Calculated properties

Task: estimate the HSE result for monoclinic HfZrTi2Se8 (space group Pm) (remark: doubtful: the step to a band edge, which was taken from another method's bands, may not hold here).
Answer: calculated minimum direct band gap 1.150 eV